First-principles data

PBEsol predicts that TiTaSi$_{2}$ (P2/m) (remark: without LO-TO splitting) has a highest-frequency Γ mode without LO–TO splitting of 382 cm-1.